compound & space group & functional & energy of formation [eV per atom] \\
\hline
Ge₂Sb₂S₅ & Cm, #8 & DFT-PBEsol & -0.27 \\
ordered Hf₀.₅Zr₀.₅C & P4/mmm, #123 & r2SCAN+SOC & -1.10 \\